Computed values

amorphous InGaZnO4 of low density (5.24 g/cm³), O atom (bonded to 1 In and 2 Ga; 3.14 Å from the defect) at an O vacancy holding one H (charge -1; as H on metal; the missing O was bonded to 1 Ga and 2 Zn; nearest metals Zn at 1.6 Å, Ga at 1.7 Å, Zn at 2.1 Å, Zn at 2.8 Å and Zn at 3.7 Å) / LAK on r2SCAN geometries (remark: such values missed their lab check; a learned potential made the glass; it may ionize in a larger cell; metals trap two of the electrons, and in HSE06 such forms are almost never as stable as charge +1) / ¹⁷O NMR quadrupolar coupling parameter C_Q 4.94 MHz
amorphous In-Ga-Zn oxide (In:Ga:Zn = 2:1:1), O atom (bonded to 4 In; 2.62 Å from the defect) at an O vacancy (charge +2; the missing O was bonded to 3 In and 1 Zn; nearest metals In at 2.2 Å, In at 2.6 Å, Zn at 2.7 Å, In at 2.7 Å and In at 3.3 Å) / LAK on r2SCAN geometries (remark: such values missed their lab check; a learned potential made the glass; includes a lasting rearrangement of the glass) / ¹⁷O NMR quadrupolar coupling parameter C_Q 2.82 MHz
non-crystalline In–Ga–Zn oxide with [In]:[Ga]:[Zn] = 5:1:6, O atom (bonded to 1 In and 3 Zn; 2.92 Å from the defect) at an O vacancy holding one H (charge +1; as H on metal; the missing O was bonded to 1 In, 1 Ga and 2 Zn; nearest metals Zn at 1.9 Å, In at 2.0 Å, Ga at 2.9 Å, Zn at 3.5 Å and Zn at 3.6 Å) / DFT (r2SCAN) (remark: such values missed their lab check; a learned potential made the glass; includes a lasting rearrangement of the glass; the sign means little, as η is near 1) / ¹⁷O NMR quadrupolar coupling parameter C_Q -0.66 MHz / EFG asymmetry parameter η 0.99
amorphous In-Zn oxide (In:Zn = 5:1), O atom (bonded to 3 In and 1 Zn; 3.66 Å from the defect) at interstitial H (charge -1; as H on metal; nearest metals Zn at 1.6 Å, In at 1.9 Å, In at 2.9 Å, Zn at 3.1 Å and In at 3.5 Å) / HSE06 on r2SCAN geometries (remark: such values missed their lab check; a learned potential made the glass; usually not the lowest form at this charge) / ¹⁷O NMR quadrupolar coupling parameter C_Q 4.16 MHz